crystal; space group; functional; result
Bi1 Ni1 O6 U1; P-3; r²SCAN+U; "Neel temperature 14 K; mean-field ordering temperature 22 K; Curie-Weiss temperature θCW -2.1 K; magnon bandwidth W 6.9 meV; maximum spin-wave velocity 1.9 km/s; spin-wave velocity along the slowest direction 1.1 km/s"
Tm3Os; Pnma; DFT-r2SCAN; N(EF) with SOC 0.61 per eV per atom
Ca1 Ga1 Ge1 Rh3; P-6m2; DFT-r2SCAN; "Vzz(Ca) 1.14 ×10²¹ V/m²; EFG asymmetry (Ca) 0.00; absolute value of eQV_zz/h at the calcium nucleus 1.12 MHz; maximum calcium nuclear quadrupole resonance (NQR) frequency 0.240 MHz; Vzz(Rh) 7.71 ×10²¹ V/m²; EFG asymmetry (Rh) 0.28"
FeCo14Ir; Amm2; DFT-r2SCAN; magnetic moment 1.79 μB per atom
Cr1 Li4 O12 W3; P1; r²SCAN+U; "me* at 2° from c 0.70 m_0; effective electron mass at 21° to the b* axis 8.2 m_0; CB effective mass me* at 21° from the a* direction 15 m_0"
C14H22CoN4O10; P-1; r²SCAN+rVV10; calculated lowest direct bandgap 1.79 eV
H1 Hf1 I1 Se1; R3m; r²SCAN+rVV10; "absolute value of eQV_zz/h at the hydrogen nucleus 0.037 MHz; maximum hydrogen nuclear quadrupole resonance (NQR) frequency 0.028 MHz; Vzz(Se) -1.20 ×10²¹ V/m²; EFG asymmetry (Se) 0.00; Vzz(I) 13.5 ×10²¹ V/m²; EFG asymmetry (I) 0.00"
beta-ZrPt; -; DFT-r2SCAN; "CIELAB lightness L* 83; a* value -5; b* coordinate in CIELAB colour space 45; C*ab 45"
Ba1 O4 Pu2; Fd-3m; r²SCAN+U; magnetic moment 1.43 μB per atom
F3 O3 V2; P1; r²SCAN+U shifted to the HSE06 gap; "n (λ = 589 nm, E at 54° to a) 2.07; refractive index at 589 nm in a direction 18° from the b axis 2.20; refractive index at 589 nm at 26° to the c axis 2.38"
Bi1 O3 Sr1; R-3; r²SCAN+SOC; r²SCAN bandgap including SOC 0.78 eV
F12 Rb2 Sr1 Zn3; R-3m; DFT-r2SCAN; "Rb 4p PDOS per atom integrated over occupied states 6.0; occupied Rb 4p band centre relative to EF -7.56 eV; Zn 3d PDOS per atom integrated over occupied states 9.7; occupied Zn 3d band centre relative to EF -4.38 eV; F 2p PDOS per atom integrated over occupied states 5.7; occupied F 2p band centre relative to EF -2.23 eV"